Calculated properties

Q: What does SG4 give for N2TiZn [No. 122] (+4.5% equibiaxial strain in (001))?
A: The atomic volume is 12.1 Å³/atom.